Computed values

RPBE against the same structure predicts that LuMg2 (Cmcm, orthorhombic) (compare: structure) has an energy in RPBE above the lower structure in its try's report of 25 meV per atom.
RPBE against the same structure relaxed again gives ScZrNi (P4/mbm) (compare: structure) an energy in RPBE above the lower structure in its try's report of 73 meV per atom.